First-principles data

HISS gives Ca_Hf in baddeleyite-type HfO2 (total spin moment of 1 μB in the -1 charge state and 0 μB in the -2 charge state) (remark: one charge is never the lowest (negative U); such values missed their lab check) an effective phonon frequency ħΩ for charge state -1 in the -1/-2 configuration coordinate diagram of 30 meV, a lattice relaxation energy in charge state -2, starting from the relaxed structure of charge state -1 of 1.48 eV, a Huang–Rhys factor in charge state -2, starting from the geometry of charge state -1 of 40, an effective phonon frequency ħΩ for charge state -2 in the -1/-2 configuration coordinate diagram of 33 meV and a luminescence band width at 0 K for capture of an electron by the defect with charge -1 of 0.57 eV. HISS predicts that Zn on Ga's site in wurtzite GaN (P63mc) (net spin 1 μB at charge 0 and 0 μB at charge -1) (remark: such values missed their lab check) has an effective phonon frequency ħΩ for charge state 0 in the 0/-1 configuration coordinate diagram of 26 meV, a lattice relaxation energy in charge state -1, starting from the relaxed structure of charge state 0 of 0.95 eV, a Huang–Rhys factor in charge state -1, starting from the geometry of charge state 0 of 23, an effective phonon frequency ħΩ for charge state -1 in the 0/-1 configuration coordinate diagram of 38 meV and a luminescence band width at 0 K for capture of an electron by the defect with charge 0 of 0.47 eV. DD-r2SCAN gives Co_Zr in m-O2Zr (total spin moment of 5 μB in the 0 charge state and 4 μB in the -1 charge state) (remark: such values missed their lab check) an effective phonon frequency ħΩ for charge state 0 in the 0/-1 configuration coordinate diagram of 32 meV, a lattice relaxation energy in charge state -1, starting from the relaxed structure of charge state 0 of 1.36 eV, a Huang–Rhys factor in charge state -1, starting from the geometry of charge state 0 of 35, an effective phonon frequency ħΩ for charge state -1 in the 0/-1 configuration coordinate diagram of 35 meV and a luminescence band width at 0 K for capture of an electron by the defect with charge 0 of 0.56 eV. DD-r2SCAN predicts that Ga_Al in sapphire (Al2O3) (total spin moment of 1 μB in the +1 charge state and 0 μB in the 0 charge state) (remark: such values missed their lab check) has an effective phonon frequency ħΩ for charge state +1 in the +1/0 configuration coordinate diagram of 49 meV, a lattice relaxation energy in charge state 0, starting from the relaxed structure of charge state +1 of 1.79 eV, a Huang–Rhys factor in charge state 0, starting from the geometry of charge state +1 of 29, an effective phonon frequency ħΩ for charge state 0 in the +1/0 configuration coordinate diagram of 56 meV and a luminescence band width at 0 K for capture of an electron by the defect with charge +1 of 0.80 eV. HSE gives Cd_Si in alpha-quartz O2Si (net magnetization 4 μB (q = +2), 3 μB (q = +1), metastable geometry for q = +1) (remark: the same atoms are lower as another defect; the spin is unsure; such values missed their lab check) an effective phonon frequency ħΩ for charge state +2 in the +2/+1 configuration coordinate diagram of 21 meV, a lattice relaxation energy in charge state +1, starting from the relaxed structure of charge state +2 of 1.08 eV, a Huang–Rhys factor in charge state +1, starting from the geometry of charge state +2 of 33 and an effective phonon frequency ħΩ for charge state +1 in the +2/+1 configuration coordinate diagram of 25 meV. HSE gives interstitial C in beta-Si3N4 (P63/m) (net spin 1 μB at charge +1 and 2 μB at charge 0, in a metastable form at charge +1) (remark: one vibration describes it poorly; such values missed their lab check) an effective phonon frequency ħΩ for charge state +1 in the +1/0 configuration coordinate diagram of 98 meV, a Huang–Rhys factor in charge state 0, starting from the geometry of charge state +1 of 35 and an effective phonon frequency ħΩ for charge state 0 in the +1/0 configuration coordinate diagram of 75 meV.